Computed values

[HSE06] LuLaRb2O4 in P-3m1, no. 164: calculated minimum direct band gap = 5.02 eV
[r²SCAN+U+rVV10] Li11Mn2Br2Cl13 in Immm: E_f = -1.90 eV/atom
[r²SCAN+rVV10] Co(NH2)2 in Ibam: average volume per atom = 8.6 Å³ per atom
[r2SCAN] cubic CdCsBr3: net magnetization = 0.00 μB per atom